PBE0 run on GeO₆Si₂ [C2] finished: average volume per atom = 13.3 Å³/atom
r²SCAN+U run on HfMn₇Mo₈O₄₈Sr₁₆ [P1̄] finished: compression modulus = 138 GPa
r²SCAN+rVV10 run on CuTeTl [P4/nmm] finished: average volume per atom = 26.0 Å³/atom
r²SCAN run on Ba2Nd2Fe4O11 [Cmmm], (110) surface (remark: 4f levels left out) finished: VBM depth below vacuum = 3.47 eV
r²SCAN+rVV10 run on In₂Te₄Zn [I4̄] finished: average volume per atom = 33.6 Å³/atom
r²SCAN+rVV10 run on Cu₂RhZr [I4/mmm] finished: ΔE_f = -0.44 eV per atom
r²SCAN run on Al₈In₃MoSb₁₂(101) surface [P1] finished: surface energy σ = 0.56 J/m²
r²SCAN's harmonic phonons, and in part a learned potential's expansion of a structure that it relaxed and DFT didn't run on ZnInAsSe [R3m] finished: zero-point correction to E_g calculated with r2SCAN phonons = -51 meV, band gap renormalization at room temperature relative to the static lattice (r2SCAN phonons) = -132 meV, rate of band-gap change with temperature around 300 K, using r2SCAN lattice dynamics = -0.363 meV/K